r2SCAN+rVV10 with HSE06 band edges run on F-43m InAs(110) on P42/mnm MnO2(110) finished: ΔE_v (InAs relative to MnO2) = 1.50 eV, ΔE_c (InAs relative to MnO2) = 0.0119 eV